1. KY2CuS4 (Cmcm, #63): r²SCAN+rVV10 net magnetic moment μ 0.0 μB per atom
2. CaSO3 (P63): DFT-r2SCAN net magnetic moment μ 0.0 μB per atom
3. PdIn2 (Fm-3m, #225): DFT-r2SCAN net magnetic moment μ 0.0 μB per atom
4. K2Na4RaBa2O6 (P-3m1, #164): r²SCAN+rVV10 net magnetic moment μ 0.0 μB per atom
5. Hf11Ge2N10 (P-3m1, #164): DFT-r2SCAN net magnetic moment μ 0.0 μB per atom
6. Nb2PdSe6 (Cc, #9): r²SCAN+rVV10 net magnetic moment μ 0.0 μB per atom
7. BPH (P-3m1, #164): DFT-r2SCAN net magnetic moment μ 0.0 μB per atom
8. ScCu4Al (F-43m): DFT-r2SCAN net magnetic moment μ 0.0 μB per atom
9. KBa3Ir6O19 (R3, #146): DFT-r2SCAN net magnetic moment μ 0.0 μB per atom
10. Zr2Si3Sb (Cmcm, #63): DFT-r2SCAN net magnetic moment μ 0.0 μB per atom
11. ordered Mg12InTe6.5Se6.5 (R3, #146): HSEsol net magnetic moment μ 0.0 μB per atom
12. CrRh2Ir4 (C2/m, #12): DFT-r2SCAN net magnetic moment μ 0.0 μB per atom
13. D023-ZrGa3 (I4/mmm, #139): revTPSS net magnetic moment μ 0.0 μB per atom
14. AlMo3Si2(NH)2(OH)N6 (Cm): r²SCAN+D4 net magnetic moment μ 0.0 μB per atom
15. SiTe3O8 (Ia-3, #206): DFT-HSE06 net magnetic moment μ 0.0 μB per atom
16. NdTiSbO6 (P-1, #2): HSEsol (remark: 4f moments left out) net magnetic moment μ 0.0 μB per atom